Q: What does DFT-r2SCAN give for tetragonal Co₂MgZr₂ [P4/mbm, no. 127]?
A: The volume-normalized absorption cross section of a small nanosphere in water (400–700 nm) is 13 μm²/μm³ and the volume-normalized absorption cross section of a small nanosphere in water (700–1350 nm) is 4.8 μm²/μm³.

Task: estimate the DFT-r2SCAN result for orthorhombic O₅ScSr₂Zn [Cmc2₁, no. 36].
Answer: Zn–O nearest-neighbor distance 1.92 Å, Sc–O nearest-neighbor distance 2.10 Å and Sr–O nearest-neighbor distance 2.47 Å

Q: What does DFT-HSE06 give for monoclinic CaF₅Mn [P2₁/c, no. 14]?
A: The maximum magnitude of the atomic-sphere moment μ(Mn) is 3.26 μ_B.

Task: estimate the DFT-r2SCAN result for monoclinic AgBa₃Ga [C2/m, no. 12].
Answer: plasma energy 1.27 eV, vF,rms 1.86 ×10⁵ m/s, ρ·λ 61.4 ×10⁻¹⁶ Ω m², lowest plasma frequency ωp 0.82 eV, Drude plasma energy (maximum over directions) 1.53 eV and best-axis ρλ 42.2 ×10⁻¹⁶ Ω m²

Q: What does DFT-r2SCAN give for monoclinic CuF₂?
A: The B0 is 84 GPa.

Q: What does DFT-r2SCAN give for AgVWO6 [P-31c]?
A: The valence-band separation Ev1 − Ev2 is 0.33 eV.

Q: What does DFT-r2SCAN give for cubic BaInNbO₆Sr [F4̄3m, no. 216]?
A: The average electron effective mass is 2.70 m_0.

Task: estimate the DFT-r2SCAN result for cubic AuMgPdTi [F4̄3m, no. 216].
Answer: average volume of magnesium atoms by Bader partitioning 5.4 Å³, average volume of titanium atoms by Bader partitioning 10.5 Å³, average volume of palladium atoms by Bader partitioning 23.1 Å³ and average volume of gold atoms by Bader partitioning 26.5 Å³

Q: What does DFT-r2SCAN give for tetragonal Al₄Co₃Fe [P4/mmm, no. 123]?
A: The iron 3d occupation number per atom is 6.9, the occupied Fe 3d band centre relative to EF is -2.18 eV, the cobalt 3d occupation number per atom is 8.1, the occupied Co 3d band centre relative to EF is -2.04 eV, the aluminum 3p occupation number per atom is 2.3 and the occupied Al 3p band centre relative to EF is -4.33 eV.

Q: What does r²SCAN+rVV10 give for AgInZrTe3 [P21/m]?
A: The ⟨q_Bader⟩(Ag) is 0.01 e, the ⟨q_Bader⟩(In) is 0.60 e, the ⟨q_Bader⟩(Zr) is 1.76 e and the ⟨q_Bader⟩(Te) is -0.79 e.

Q: What does DFT-r2SCAN give for orthorhombic GdN₅Si₃ [P2₁2₁2₁, no. 19]?
A: The formation energy is -1.43 eV/atom.

Task: estimate the r²SCAN+U result for monoclinic Br₃CeK [C2/m, no. 12].
Answer: average volume of potassium atoms by Bader partitioning 21.8 Å³, average volume of cerium atoms by Bader partitioning 25.0 Å³ and average volume of bromine atoms by Bader partitioning 41.2 Å³

Task: estimate the DFT-r2SCAN result for tetragonal Hf₂IrMn [P4/mmm, no. 123].
Answer: R at λ = 450 nm 54 %, R at λ = 550 nm 48 %, R at λ = 633 nm 48 % and R at λ = 650 nm 48 %

Q: What does DFT-r2SCAN give for Y5ZrRh6 [Immm]?
A: The stiffness coefficient c11 is 171 GPa, the stiffness coefficient c12 is 106 GPa, the stiffness coefficient c13 is 92.9 GPa, the stiffness coefficient c22 is 159 GPa, the stiffness coefficient c23 is 108 GPa and the stiffness coefficient c33 is 166 GPa.

Task: estimate the DFT-HSE06 result for triclinic C₁₀H₁₂O₂S₄W [P1̄, no. 2].
Answer: theoretical smallest direct band-gap energy Eg,dir 1.87 eV, theoretical electronic band gap Eg with SOC included 1.87 eV and theoretical smallest same-k valence-to-conduction gap with SOC 1.87 eV

Q: What does DFT-r2SCAN give for tetragonal Rh₂RuSc₃ [P4/mmm, no. 123]?
A: The wavelength of the reflectance dip is 480 nm and the reflectance at the dip is 35 %.